Calculated properties

Formula  Symmetry  System  Functional  Remark  Result
C5 Si3  P3m1  -  DFT (PBEsol)  -  N(E) within ~0.2 eV of EF 0.176 states/eV per atom
Nb2Ru4CuAl3  Amm2  +1.6% biaxial strain in the (010) plane  r2SCAN meta-GGA  -  N(E) within ~0.2 eV of EF 0.458 states/eV per atom; E_strain 6.996 meV atom⁻¹; average in-plane stress (tensile positive) 4.861 GPa
Pd2Ni2SiGe3  Pm  +1.5% uniaxial strain along [100]  AM05  -  N(E) within ~0.2 eV of EF 0.359 states/eV per atom
B20 manganese monogermanide  -  lattice fixed to that of RuGe  r2SCAN meta-GGA  doubtful  N(E) within ~0.2 eV of EF 0.524 states/eV per atom; spin polarization ratio near the Fermi energy -17.07 %